Calculated properties

single H substituting for one O in amorphous In–Zn oxide of composition In:Zn = 2:1, Fermi level at the conduction band minimum, against ½O2 and ½H2; HSE06 hybrid DFT (remark: a learned potential made the glass; not checked against measurements); σ of the defect formation energy E^f over all sampled sites for q = +1 0.26 eV
nitrogen-on-oxygen substitutional defect in amorphous indium-gallium-zinc oxide (In:Ga:Zn molar ratio of 2:1:1), Fermi level at the conduction band minimum, against ½N2 and ½O2; HSE06 (relaxed in HSE06) (remark: a learned potential made the glass; not checked against measurements, and a related check on crystals missed); σ of the defect formation energy E^f over all sampled sites for q = +1 0.41 eV; σ of the defect formation energy E^f over all sampled sites for q = 0 0.21 eV; σ of the defect formation energy E^f over all sampled sites for q = -1 0.26 eV
V_O filled by one H in amorphous InGaZnO4 (cooling rate = 270 K/ps), Fermi level at the conduction band minimum, against ½O2 and ½H2; HSE06 (relaxed in HSE06) (remark: a learned potential made the glass; not checked against measurements; some of its traps are shallow in r2SCAN, and may ionise in a larger cell); σ of the defect formation energy E^f over all sampled sites for q = -1 0.63 eV
amorphous gallium zinc oxide (Ga:Zn = 1:5 in atomic ratio) with interstitial hydrogen, Fermi level at the conduction band minimum, against ½H2; HISS (remark: a learned potential made the glass; not checked against measurements); σ of the defect formation energy E^f over all sampled sites for q = +1 0.30 eV; standard deviation of the formation energy over sites in charge state -1 (only hydride configurations counted for charge -1) 0.36 eV
interstitial Cl in amorphous In-Ga-Zn oxide (In:Ga:Zn = 2:2:1), Fermi level at the conduction band minimum, against ½Cl2; DD-PBE0 (remark: a learned potential made the glass; not checked against measurements); σ of the defect formation energy E^f over all sampled sites for q = -1 0.55 eV
a-In-Ga-Zn-O (In:Ga:Zn = 5:1:6) containing an Cl_i defect, Fermi level at the conduction band minimum, against ½Cl2; r2SCAN meta-GGA (remark: a learned potential made the glass; not checked against measurements); σ of the defect formation energy E^f over all sampled sites for q = -1 0.41 eV
amorphous indium zinc oxide (In:Zn = 5:1 in atomic ratio) with interstitial hydrogen, Fermi level at the conduction band minimum, against ½H2; HISS (remark: a learned potential made the glass; not checked against measurements; some of its traps are shallow in r2SCAN, and may ionise in a larger cell); σ of the defect formation energy E^f over all sampled sites for q = -1 0.51 eV
V_O-2H complex in a-InGaZnO with In:Ga:Zn = 3:1:1, Fermi level at the conduction band minimum, against ½O2 and ½H2; HSE06 hybrid DFT (remark: a learned potential made the glass; not checked against measurements); σ of the defect formation energy E^f over all sampled sites for q = +2 0.63 eV; σ of the defect formation energy E^f over all sampled sites for q = 0 0.60 eV
chlorine-on-oxygen substitutional defect in amorphous indium-gallium-zinc oxide (In:Ga:Zn molar ratio of 3:2:1), Fermi level at the conduction band minimum, against ½Cl2 and ½O2; DD-PBE0 (remark: a learned potential made the glass; not checked against measurements); σ of the defect formation energy E^f over all sampled sites for q = +1 0.65 eV
amorphous indium gallium oxide (In:Ga = 2:1 in atomic ratio) with interstitial fluorine, Fermi level at the conduction band minimum, against ½F2; HSE06 (relaxed in HSE06) (remark: a learned potential made the glass; not checked against measurements); σ of the defect formation energy E^f over all sampled sites for q = -1 0.32 eV
amorphous indium gallium oxide (In:Ga = 1:1 in atomic ratio) with interstitial hydrogen, Fermi level at the conduction band minimum, against ½H2; HSE06 (relaxed in HSE06) (remark: a learned potential made the glass; not checked against measurements); σ of the defect formation energy E^f over all sampled sites for q = +1 0.24 eV; standard deviation of the formation energy over sites in charge state -1 (only hydride configurations counted for charge -1) 0.23 eV
Cl on O's site in amorphous In-Ga oxide (In:Ga = 3:1), Fermi level at the conduction band minimum, against ½Cl2 and ½O2; HISS (remark: a learned potential made the glass; not checked against measurements; some sites trap no further electrons); σ of the defect formation energy E^f over all sampled sites for q = +1 0.41 eV
interstitial H in amorphous In-Zn oxide (In:Zn = 1:1), Fermi level at the conduction band minimum, against ½H2; HISS (remark: a learned potential made the glass; not checked against measurements); σ of the defect formation energy E^f over all sampled sites for q = +1 0.23 eV
V_O+2H complex in a-GaZnO (Ga:Zn = 2:1), Fermi level at the conduction band minimum, against ½O2 and ½H2; HSE06 hybrid DFT (remark: a learned potential made the glass; not checked against measurements); σ of the defect formation energy E^f over all sampled sites for q = +2 0.59 eV; σ of the defect formation energy E^f over all sampled sites for q = 0 0.24 eV
a-In-Ga-Zn-O (In:Ga:Zn = 1:3:2) containing an H_i defect, Fermi level at the conduction band minimum, against ½H2; HISS (remark: a learned potential made the glass; not checked against measurements); σ of the defect formation energy E^f over all sampled sites for q = +1 0.24 eV; standard deviation of the formation energy over sites in charge state -1 (only hydride configurations counted for charge -1) 0.28 eV
V_O-2H complex in a-InGaZnO with In:Ga:Zn = 1:2:1, Fermi level at the conduction band minimum, against ½O2 and ½H2; HISS (remark: a learned potential made the glass; not checked against measurements); σ of the defect formation energy E^f over all sampled sites for q = +2 0.31 eV; σ of the defect formation energy E^f over all sampled sites for q = 0 0.32 eV